Computed values

compound, space group, system, method, remark, result
amorphous Al2O3 surface with an OH density of 7.2 nm⁻², -, "reaction O-H* + Mo(NMe2)4 → O-Mo(NMe2)3* + HNMe2 (Mo(NMe2)4 = tetrakis(dimethylamido)molybdenum) at a full inhibitor layer of bis(dimethylamino)dimethylsilane (bound by SiMe2(NMe2)2 + H* → SiC4H12N* + C2H7N; 1.8 per nm²), cell footprint 1.11 nm², gas pressure set to 10 Pa", transition-state theory on r2SCAN+rVV10, "not checked against measurements; from a constrained structure, not a true saddle; its electronic state is in doubt; one patch of a glass that a learned potential made; the slab has a lower form; with estimated vibrations", "log10(net TOF / s⁻¹) at 150 °C, without competing reactions -8.4; log10(net TOF / s⁻¹) at 250 °C, without competing reactions -7.8; log10(net TOF / s⁻¹) at 350 °C, without competing reactions -7.4"
methylated amorphous SiO2 with 2.8 Si-CH3/nm² and 1.4 OH/nm² (model of SiOCH), -, "reaction O-H* + Mo(NMe2)4 → O-Mo(NMe2)3* + HNMe2 (Mo(NMe2)4 = tetrakis(dimethylamido)molybdenum), cell footprint 1.45 nm², gas pressure set to 10 Pa", transition-state theory on optB88-vdW//r2SCAN+rVV10, r2SCAN+rVV10 missed its lab check on sticking probabilities; one patch of a glass that a learned potential made; the slab may have a lower form, "activation energy for reaction out of the adsorbed state from the Arrhenius equation at 250 °C 0.05 eV; log k (base 10, k in s⁻¹) for the surface reaction from the adsorbed state at 250 °C 11.6; lg of the reactive collision probability at the surface at 250 °C 0.0"
amorphous ternary oxide containing indium and gallium in a mole ratio of 3 to 1, -, "In atom (neighbours O at 2.08, 2.11, 2.19, 2.23, 2.46 and 2.48 Å; nearest metal Ga at 3.17 Å; 2.74 Å from the defect) at interstitial H (charge +1; as a hydroxyl; nearest metals In at 2.7 Å, In at 2.8 Å, In at 2.8 Å, In at 3.0 Å and In at 3.0 Å)", HSE06 on r2SCAN geometries, "such values missed their lab check, which had only other elements; a learned potential made the glass; includes a lasting rearrangement of the glass", ¹¹⁵In quadrupolar coupling constant C_Q 283 MHz; asymmetry η_Q of the quadrupole coupling tensor 0.70
orthorhombic Sc9Ni5Ge8, Immm, "relaxed using the r2SCAN functional, a the shortest axis and c the longest", r2SCAN + SOC, -, "specific Sharvin conductance, (111) plane 0.391 ×10¹⁵ S/m²"
"EtNH2 adsorbed on hydroxylated monoclinic ZrO2(-111), with 4.5 bridging OH per nm²", -, "adsorbed as the whole molecule, 0.75 per square nanometre", r2SCAN+rVV10, -, "deformation energy of the substrate 0.18 eV; E(adsorbate in adsorbed geometry) − E(relaxed free adsorbate) 0.02 eV; interaction energy of adsorbate and substrate frozen in their adsorbed geometries -1.56 eV; E_ads,nl (nonlocal dispersion part of the adsorption energy) -0.30 eV"
gaseous RuO2I, -, name: iododioxoruthenium, ωB97M-V//ωB97X-D3(BJ), a ground state's spin is unsure, "ΔE_relax (cation, neutral geometry → cation geometry) -0.02 eV"
reaction AlH(EtCp)* → Al(EtCp)* + H* on Al/Ir-terminated IrAl(110), -, -, r2SCAN+rVV10//rev-vdW-DF2, this method puts whole depositions too far uphill, ΔE_rxn (species adsorbed separately) -0.50 eV
gas-phase protolysis SiH3N(CH3)2 + HCOOH → SiH2(N(CH3)2)(OCHO) + H2, -, -, transition-state theory with Eckart tunneling on CCSD(T)//ωB97X-D3(BJ), the same calculation in ωB97M-V missed its lab check on rates, log10(k_∞/cm³ molecule⁻¹ s⁻¹) at 100 °C -28.2; log10(k_∞/cm³ molecule⁻¹ s⁻¹) at 200 °C -25.5; log10(k_∞/cm³ molecule⁻¹ s⁻¹) at 300 °C -23.7; log10(k_∞/cm³ molecule⁻¹ s⁻¹) at 400 °C -22.4
amorphous InGaZnO4 of low density (4.75 g/cm³), -, "O atom (bonded to 3 In and 1 Ga; to 2 In and 1 Ga without the defect; 2.78 Å from the defect) at interstitial H (charge -1; as H on metal; nearest metals Ga at 1.6 Å, In at 2.6 Å, Zn at 2.7 Å, In at 3.4 Å and Ga at 3.6 Å)", HSE06 on r2SCAN geometries, such values missed their lab check; a learned potential made the glass; usually not the lowest form at this charge, C_Q (e²qQ/h) of ¹⁷O -2.45 MHz
gaseous LuBr, -, name: lutetium monobromide, ωB97M-V without VV10//ωB97X-D3(BJ), not checked against measurements, mean static electronic polarizability ⟨α⟩ 16.6 Å^3
cubic CoSi, P213, "one O atom captured by the Co monovacancy, O coordination: 2 Si + 1 Co", r2SCAN+rVV10 on rescaled r2SCAN geometries, not checked against measurements, "binding energy E_b between the vacancy and the O interstitial (zero-point vibrations omitted, positive if binding is favourable) 1.76 eV; zero-point-corrected vacancy binding energy E_bind of interstitial O (ZPE from r2SCAN, positive when binding is favorable) 1.78 eV"
splitting of CH3OH* into CH3* and OH* on the NiSi2(111) surface with silicon as the outermost layer, -, -, optB88-vdW//rev-vdW-DF2, the same calculation in rev-vdW-DF2 missed its lab check, "forward barrier E_a,fwd, referenced to the adsorbed reactant 0.80 eV; E_TS relative to the gas-phase reactant 0.31 eV"
clean (0001) facet of Ru, -, "WCl5 adsorbed, A = 1.01 nm² per cell", r2SCAN+rVV10, -, "change in surface dipole moment per simulation cell upon adsorption (positive when its positive end faces outward) -0.26 e Å; adsorption-induced work function change 0.40 eV; zero-point vibrational energy correction to E_ads 0.02 eV; entropy change on adsorption (harmonic approximation, 250 °C, 1 bar) -205 J/(mol K)"
cubic BN, F-43m, "Ti_B at the (111) CTB, rotational twin, charge state +1", PBEsol on r2SCAN geometries, not checked against measurements, "dopant segregation energy at the site closest to the fault plane, taken from the side of the polar fault with the lower dopant energy, negative values meaning segregation is favored -0.038 eV; dopant segregation energy at the most favorable site near the fault, taken from the side of the polar fault with the lower dopant energy, negative values meaning segregation is favored -0.363 eV"
wurtzite GaN with Zn on 4.17% of the cation sites and Si on 4.17% of the cation sites, -, "stress-free, one quasi-random Ga44Zn2Si2N48 cell", GGA-PBEsol, the same calculation in r2SCAN+rVV10 missed its lab check, "ε∞ (E ⊥ c) 5.82; extraordinary component of the high-frequency dielectric tensor, E ∥ c 6.01"
wurtzite AlN alloyed with La at 16.7% of the cation sites, -, "(0001) film, in-plane biaxial strain 0%, a single quasi-random Al40La8N48 configuration", r2SCAN+rVV10, -, mean Z* of Al normal to the c axis 2.60 e; mean Z*_zz of Al (z ∥ c) 2.72 e; mean Z* of La normal to the c axis 3.82 e; mean Z*_zz of La (z ∥ c) 3.98 e; mean Z* of N normal to the c axis -2.80 e; mean Z*_zz of N (z ∥ c) -2.93 e
tetragonal WSi2, I4/mmm, point defect Cu_{W}, r2SCAN meta-GGA, not checked against measurements, "defect formation energy relative to the lowest-energy Cu site at the W-rich limit where a native defect becomes spontaneous 5.89 eV; defect formation energy relative to the lowest-energy Cu site at the Si-rich limit where a native defect becomes spontaneous 0.00 eV; defect formation energy relative to the lowest-energy Cu site, with chemical potentials halfway between their extremes 1.76 eV"
the gas-phase dissociative electron attachment e⁻ + BH2(OH2) → BH2⁻ + H2O, -, -, PBE0-D3(BJ)//ωB97X-D3(BJ), not checked against measurements; a ground state's spin is unsure; the neutral has a lower form, thermodynamic energy threshold E_thr at 0 K 0.26 eV
gaseous CI3, -, name: triiodomethyl radical, binary-encounter-Bethe (BEB) theory on Hartree-Fock orbitals with an ωB97M-V threshold, not checked against measurements, "electron-impact ionization rate constant (Maxwellian EEDF, T_e = 2 eV) 1e-15 m³/s; electron-impact ionization rate constant (Maxwellian EEDF, T_e = 3 eV) 6.8e-15 m³/s; electron-impact ionization rate constant (Maxwellian EEDF, T_e = 5 eV) 3.6e-14 m³/s; electron-impact ionization rate constant (Maxwellian EEDF, T_e = 10 eV) 1.5e-13 m³/s"
"NH2/H-terminated GaN(10-10) (one NH2 on each top-layer Ga, one H on each top-layer N)", -, "N atom (in C6H6N; bonded to H and C, and to Ga of the surface; accepting an H bond from N, donating an H bond to N) of the adsorbed product of the step NH2* + aniline → NHPh* + NH3, adsorption density 1.01 nm⁻²", r2SCAN ΔSCF on r2SCAN+rVV10 geometries, "its lab check passed, but had no case like this; the product may have lower forms", "N 1s BE (vs. E_vac of the adsorbate-free surface, one-point calibration to experiment) 401.99 eV; E_B(N 1s) − E_B(substrate N 1s) 0.92 eV; N 1s CLS in the initial-state approximation, relative to the substrate peak -0.02 eV; screening component of the substrate-referenced nitrogen 1s binding-energy shift 0.94 eV"
Ga dangling bond back-bonded to three N atoms near the interface of SiO2 on the polar faces of GaN, -, "in the GaN, 0.6 Å away from interface 1 with SiO2, gallium face (0001)", HSE06 hybrid DFT, one site in one model; this method missed its lab check, "isotropic part of the 69Ga hyperfine tensor at the atom with the largest spin, charge state 0 3092.2 MHz"
GeO2 with an amorphous structure, -, "reaction Ge-O + HF → Ge-F + H-O of one molecule with one Ge-O bond, typical-bond average, N = 3", rev-vdW-DF2 on r2SCAN+rVV10 geometries, the same calculation in r2SCAN+rVV10 missed its lab check on reaction energies; a learned potential made the glass; at some sites the attacked bond doesn't fully break, reaction energy relative to the gas-phase molecule and the pristine glass (negative = exothermic) -0.03 eV
CHCHCCHCH adsorbed on Si-terminated PtSi(011) (axes b < a < c), -, -, optB88-vdW//rev-vdW-DF2, the same calculation in rev-vdW-DF2 missed its lab check, formation energy ΔE_f with respect to gaseous CH4 and H2 5.67 eV
dissociation of adsorbed SiH2Cl2 into adsorbed SiH2Cl and Cl on the Si/Ti-terminated Ti5Si3(0001) surface, -, -, r2SCAN+rVV10//rev-vdW-DF2, "the same calculation in rev-vdW-DF2 missed its lab check; run without spin, with rev-vdW-DF2's change with spin added; the program warned about an electronic state; the barrier may be too low, as DFT didn't follow the whole path; it probably has a faster way to split", "forward barrier E_a,fwd, referenced to the adsorbed reactant 0.09 eV; E_TS relative to the gas-phase reactant -2.74 eV"